First-principles data

crystal & space group & case & theory & remark & result & lab value \\
\hline
Ag2Na4PSb & #38 & neutral V_{Sb}, relative to the pure elements, supercell of 32 atoms & PBEsol & - & formation energy E_f 2.33 eV & - \\
Mg4HgSeTe4 & #8 & - & PBEsol & - & a-axis length 7.794 Å; cell length b 4.509 Å; lattice constant c 18.46 Å; ρ 4.586 g/cm³; nearest-neighbor distance averaged over all atoms 2.725 Å; average distance between Mg and its 4 nearest neighbours 2.745 Å & - \\
Ru4PrAs12 & #204 & - & PBEsol & - & DOS near E_F (about ±0.4 eV) 0.760 states/eV per atom; spin polarization near the Fermi level 46.97 %; largest single-site spin moment (m_max) 1.873 μB & - \\
NbBa2N3 & #15 & - & HSE12s & - & theoretical energy band gap 2.98 eV & - \\
GaAl3N2As2 & Pm & - & OFR2 & - & DOS near E_F (about ±0.4 eV) 0.045 states/eV per atom & - \\
ZnCd5S6 & #6 & neutral V_{Cd} (site 5 of 5), relative to the pure elements, supercell of 24 atoms & r2SCAN+D3(BJ) & doubtful: it includes the strain energy of another functional's geometry & formation energy E_f 4.53 eV & - \\
Pd4Te(001) & #114 & t_film = 5.7 Å & HSE06 & - & DOS near E_F (about ±0.2 eV) 0.435 states/eV per atom & - \\
PdAsS & #198 & P_{S}, substitution level 1/8 & mBEEF & - & DOS near E_F (about ±0.4 eV) 0.413 states/eV per atom & - \\
InAu2La(11-20) & #194 & t_film = 12.0 Å & HSE06 & doubtful: it includes the strain energy of another functional's geometry & specific surface energy 0.92 J m-2 & - \\
2H-SnS2 & P-3m1 & - & HSE06@PBE & - & theoretical energy band gap 2.29 eV & band gap 2.2 eV (CdI2 type, berndtite) \\
Al3GaLa(100) & #107 & t_film = 4.3 Å & PBEsol & - & specific surface energy 1.14 J m-2 & - \\
Pt2Pd4Fe2V & #12 & - & r2SCAN & doubtful & average distance between Pd and its 12 nearest neighbours 2.751 Å; average distance between Pt and its 12 nearest neighbours 2.754 Å & - \\